{"formula": "AlC2PbTi4", "sg": "P63/mmc", "case": "face: (0 0 1)", "xc": "r²SCAN, with faces that a learned potential relaxed and DFT didn't", "energy of formation of a 5 nm nanocrystal based on surface slabs optimised with an ML potential instead of DFT [eV/atom]": -0.477}
{"formula": "CaHf8S24Sn7", "sg": "Pm", "xc": "r²SCAN+rVV10, with faces that a learned potential relaxed and DFT didn't", "energy of formation of a 5 nm nanocrystal based on surface slabs optimised with an ML potential instead of DFT [eV/atom]": -1.306}
{"formula": "BaGa2Si4Te12", "sg": "I422", "xc": "PBEsol, with faces that a learned potential relaxed and DFT didn't", "energy of formation of a 5 nm nanocrystal based on surface slabs optimised with an ML potential instead of DFT [eV/atom]": -0.175}
{"formula": "ScV2O4", "sg": "I41/amd", "xc": "r²SCAN, with faces that a learned potential relaxed and DFT didn't", "energy of formation of a 5 nm nanocrystal based on surface slabs optimised with an ML potential instead of DFT [eV/atom]": -2.820}
{"formula": "HgRb2Se2", "sg": "C2/m", "xc": "r²SCAN+rVV10, with faces that a learned potential relaxed and DFT didn't", "energy of formation of a 5 nm nanocrystal based on surface slabs optimised with an ML potential instead of DFT [eV/atom]": -0.915}
{"formula": "Fe2InTc", "sg": "I4/mmm", "xc": "r²SCAN, with faces that a learned potential relaxed and DFT didn't", "energy of formation of a 5 nm nanocrystal based on surface slabs optimised with an ML potential instead of DFT [eV/atom]": 0.256}
{"formula": "Ba4Mn8O27Sr5Ti", "sg": "R3m", "xc": "r²SCAN, with faces that a learned potential relaxed and DFT didn't", "energy of formation of a 5 nm nanocrystal based on surface slabs optimised with an ML potential instead of DFT [eV/atom]": -2.574}
{"formula": "NiO2Rb", "sg": "C2/m", "xc": "r²SCAN+U, with faces that a learned potential relaxed and DFT didn't", "energy of formation of a 5 nm nanocrystal based on surface slabs optimised with an ML potential instead of DFT [eV/atom]": -1.160}
{"formula": "pyrochlore La2Hf2O7", "sg": "Fd-3m", "xc": "PBEsol, with faces that a learned potential relaxed and DFT didn't", "energy of formation of a 5 nm nanocrystal based on surface slabs optimised with an ML potential instead of DFT [eV/atom]": -3.425}
{"formula": "AsTeY", "sg": "P4/nmm", "xc": "r²SCAN, with faces that a learned potential relaxed and DFT didn't", "energy of formation of a 5 nm nanocrystal based on surface slabs optimised with an ML potential instead of DFT [eV/atom]": -1.170}
{"formula": "Sr4Sb6O19", "sg": "I23", "xc": "r²SCAN, with faces that a learned potential relaxed and DFT didn't", "energy of formation of a 5 nm nanocrystal based on surface slabs optimised with an ML potential instead of DFT [eV/atom]": -1.981}
{"formula": "Hg17Te2", "sg": "Pm", "case": "face: (0 0 1)", "xc": "r²SCAN+rVV10, with faces that a learned potential relaxed and DFT didn't", "energy of formation of a 5 nm nanocrystal based on surface slabs optimised with an ML potential instead of DFT [eV/atom]": 0.091}
{"formula": "thoreaulite (O6SnTa2)", "xc": "r²SCAN, with faces that a learned potential relaxed and DFT didn't", "energy of formation of a 5 nm nanocrystal based on surface slabs optimised with an ML potential instead of DFT [eV/atom]": -2.643}
{"formula": "La3NO7", "sg": "Cmmm", "xc": "r²SCAN, with faces that a learned potential relaxed and DFT didn't", "energy of formation of a 5 nm nanocrystal based on surface slabs optimised with an ML potential instead of DFT [eV/atom]": -2.590}
{"formula": "Li4TaCu3P4", "sg": "P-43m", "xc": "r²SCAN+rVV10, with faces that a learned potential relaxed and DFT didn't", "energy of formation of a 5 nm nanocrystal based on surface slabs optimised with an ML potential instead of DFT [eV/atom]": -0.508}
{"formula": "GeTa2O6", "sg": "C2/c", "xc": "r²SCANh, with faces that a learned potential relaxed and DFT didn't", "energy of formation of a 5 nm nanocrystal based on surface slabs optimised with an ML potential instead of DFT [eV/atom]": -2.596}
{"formula": "neodymium orthotantalate", "sg": "P2", "xc": "r²SCAN, with faces that a learned potential relaxed and DFT didn't", "energy of formation of a 5 nm nanocrystal based on surface slabs optimised with an ML potential instead of DFT [eV/atom]": -3.347}
{"formula": "Nd4Si2O7S3", "sg": "I41/amd", "case": "face: (0 0 1)", "xc": "r²SCAN, with faces that a learned potential relaxed and DFT didn't", "energy of formation of a 5 nm nanocrystal based on surface slabs optimised with an ML potential instead of DFT [eV/atom]": -3.000}
{"formula": "hollandite-type manganese(IV) oxide", "xc": "r²SCAN+U, with faces that a learned potential relaxed and DFT didn't", "energy of formation of a 5 nm nanocrystal based on surface slabs optimised with an ML potential instead of DFT [eV/atom]": -1.723}
{"formula": "SrYSb", "sg": "P4/nmm", "xc": "r²SCAN+rVV10, with faces that a learned potential relaxed and DFT didn't", "energy of formation of a 5 nm nanocrystal based on surface slabs optimised with an ML potential instead of DFT [eV/atom]": -0.798}
{"formula": "HfTi2In2C2", "sg": "R-3m", "xc": "r²SCAN, with faces that a learned potential relaxed and DFT didn't", "energy of formation of a 5 nm nanocrystal based on surface slabs optimised with an ML potential instead of DFT [eV/atom]": -0.544}
{"formula": "Ga2GeO5", "sg": "P2/m", "xc": "r²SCAN, with faces that a learned potential relaxed and DFT didn't", "energy of formation of a 5 nm nanocrystal based on surface slabs optimised with an ML potential instead of DFT [eV/atom]": -1.849}
{"formula": "pyrochlore gadolinium hafnate", "xc": "BEEF-vdW, with faces that a learned potential relaxed and DFT didn't", "energy of formation of a 5 nm nanocrystal based on surface slabs optimised with an ML potential instead of DFT [eV/atom]": -3.373}
{"formula": "Co2Ga3Li2", "sg": "I4/mmm", "xc": "r²SCAN+rVV10, with faces that a learned potential relaxed and DFT didn't", "energy of formation of a 5 nm nanocrystal based on surface slabs optimised with an ML potential instead of DFT [eV/atom]": -0.097}